DFT results

| Crystal | Symmetry | System | Functional | Remark | Energy relative to the P3m1 order [meV/atom] |
|---|---|---|---|---|---|
| trigonal ordered InSe0.75S0.25 | #164 | P-3m1 site ordering, fraction of unlike pairs = 17% | r2SCAN+D3(BJ) | doubtful: it includes the strain energy of another functional's geometry | 0.024 |
| Mo2SSe3 | P-3m1 | P-3m1 order with 20% unlike pairs | r2SCAN+rVV10 | - | 0.922 |
| trigonal ordered WS1.5Se0.5 | #164 | P-3m1 site ordering, fraction of unlike pairs = 5% | DFT-LDA | doubtful: it includes the strain energy of another functional's geometry | 1.055 |
| orthorhombic ordered Ga0.5In0.5N | #26 | Pm site ordering, fraction of unlike pairs = 67% | PBE+D4 | doubtful: it includes the strain energy of another functional's geometry | -47.57 |
| trigonal Sn3S2Se4 | #164 | P-3m1 site ordering, fraction of unlike pairs = 17% | SevenNet-0 (machine-learned potential) | doubtful: it includes the strain energy of another functional's geometry | -0.437 |